| crystal | space group | theory | remark | formation energy per atom [eV atom⁻¹] |
|---|---|---|---|---|
| Ga5N3Se3 | Pmm2 | hybrid DFT (HSE06) | doubtful: it includes the strain energy of another functional's geometry | -0.43 |
| Ca₂LaIn₉ | I4/mmm | DFT-PBEsol | - | -0.41 |
| vacancy-ordered double perovskite Cs₂SnCl₆ | - | DFT-PBEsol | - | -1.62 |
| V₃Mo₃RhGa | R3 | PET-OMat-S (machine-learned potential) | - | -0.21 |
| LaZr2Sn | Cmcm | DFT-PBEsol | - | -0.46 |
| chalcopyrite BeGeN₂ | - | RPA@r²SCAN | - | -0.76 |
| CuMn2InTe4 | I-42m | DFT (r2SCAN) | - | -0.48 |
| Rb2LaInTe4 | P2/m | hybrid DFT (HSE06) | doubtful: it includes the strain energy of another functional's geometry | -1.16 |